Q: What does r²SCAN give for Ca_Ga–Si_Ga in GaN (charge 0, C1 symmetry, atom: the defect's Si, with 4 N as neighbours)?
A: The single-atom spring constant k_max along the stiffest direction with all other atoms clamped is 35.9 eV/Å², the on-site force constant along the intermediate principal axis (all other atoms fixed) is 29.6 eV/Å² and the self-force constant along the softest principal axis with the rest of the lattice frozen is 27.4 eV/Å².

Q: What does r²SCAN give for B on Al's site next to Ga on Al's site in wurtzite AlN (P63mc) (charge 0, Cs symmetry, atom: the defect's B, with 4 N as neighbours)?
A: The single-atom spring constant k_max along the stiffest direction with all other atoms clamped is 16.8 eV/Å², the on-site force constant along the intermediate principal axis (all other atoms fixed) is 15.2 eV/Å² and the self-force constant along the softest principal axis with the rest of the lattice frozen is 14.6 eV/Å².

Task: estimate the r²SCAN result for F on O's site next to interstitial H in alpha-quartz GeO2 (P3121) (charge 0, C1 symmetry, atom: the defect's H, with 1 Ge as neighbours).
Answer: single-atom spring constant k_max along the stiffest direction with all other atoms clamped 20.1 eV/Å², on-site force constant along the intermediate principal axis (all other atoms fixed) 3.26 eV/Å², self-force constant along the softest principal axis with the rest of the lattice frozen 1.55 eV/Å² and harmonic zero-point energy difference (H minus D) 70 meV

Q: What does r²SCAN give for Cl_Se–N_Se in ZnSe (charge 0, Cs symmetry, atom: the defect's N, with 4 Zn as neighbours)?
A: The single-atom spring constant k_max along the stiffest direction with all other atoms clamped is 16.6 eV/Å², the on-site force constant along the intermediate principal axis (all other atoms fixed) is 14.1 eV/Å² and the self-force constant along the softest principal axis with the rest of the lattice frozen is 12.5 eV/Å².